Computed values

| crystal | space group | case | method | remark | result |
|---|---|---|---|---|---|
| beta-titanous chloride | - | - | PBE+D3(BJ) | doubtful | mean density of states in a window of roughly ±0.4 eV centred on E_F 0.481 states/eV per atom |
| trigonal TaNbVN3 | P3m1 | O_N defect (next to 3 Ta and 3 V), 1 in 12 | DFT-LDA | - | mean density of states in a window of roughly ±0.4 eV centred on E_F 0.153 states/eV per atom |
| GeIn2Te4 | - | neutral Vac_Ge defect in a sheet, 28-atom cell | r2SCAN meta-GGA | - | mean density of states in a window of roughly ±0.4 eV centred on E_F 0.513 states/eV per atom |
| KCoNiIn9 | P-6m2 | - | DFT (PBE) | - | mean density of states in a window of roughly ±0.4 eV centred on E_F 0.378 states/eV per atom; mixing enthalpy with respect to P6/mmm KCo2In9 and P6/mmm KNi2In9 1.992 meV atom⁻¹ |
| monoclinic IrNi3GeSi3 | Pm | Al_Si defect (next to 2 Ge, 1 Ir and 5 Ni), 1 in 12 | DFT (PBEsol) | - | mean density of states in a window of roughly ±0.4 eV centred on E_F 0.290 states/eV per atom |
| rhombohedral ordered In0.5Ga0.5Te | R-3m | Zn_In defect, 1 in 7 | optB88-vdW | - | mean density of states in a window of roughly ±0.4 eV centred on E_F 0.333 states/eV per atom |
| trigonal TaNbCN | P3m1 | - | DFT-LDA | - | mean density of states in a window of roughly ±0.4 eV centred on E_F 0.504 states/eV per atom |
| C15 HfZn2 | Fd-3m | Ta substituting for Hf, 25% Ta | DFT-LDA | - | mean density of states in a window of roughly ±0.4 eV centred on E_F 0.877 states/eV per atom |
| monoclinic ordered W0.75Mo0.25Si2 | P2/m | neutral Vac_Si defect (site 3 of 4), 24-atom cell | DFT (PBE) | - | mean density of states in a window of roughly ±0.4 eV centred on E_F 0.355 states/eV per atom |
| triclinic Si7C | P-1 | N_C defect, 1 in 4 | DFT (PBEsol) | doubtful: it relaxed to a cell whose proportions differ from the given one's by over 8% | mean density of states in a window of roughly ±0.4 eV centred on E_F 0.141 states/eV per atom |
| cubic barium magnesium rhenium oxide | Fm-3m | neutral Vac_O defect, 30-atom cell | WC | doubtful | mean density of states in a window of roughly ±0.4 eV centred on E_F 0.398 states/eV per atom; near-E_F spin polarization 56.68 % |
| Li2Si | R-3m | neutral Li interstitial, 24-atom cell | MS2 | - | mean density of states in a window of roughly ±0.4 eV centred on E_F 0.197 states/eV per atom |